Formula & Space group & Theory & Static dielectric constant ε$_0$ \\
\hline
Na$_2$Ag$_2$Br$_3$I & C2, no. 5 & PBEsol & 5.4 \\